Formula & Case & Method & Shortest Re–O bond length, q = +1 [Å] & Rhenium displacement from the lattice site in the +1 charge state [Å] & Shortest Re–O bond length, q = 0 [Å] & Rhenium displacement from the lattice site in the 0 charge state [Å] & Shortest Re–O bond length, q = -1 [Å] & Rhenium displacement from the lattice site in the -1 charge state [Å] \\
\hline
YAG (YAG) & substitutional Re on the Y site (Re$_{\mathrm{Y}}$) & DD-RSH-CAM & 2.05 & 0.06 & 2.13 & 0.06 & 2.02 & 0.86 \\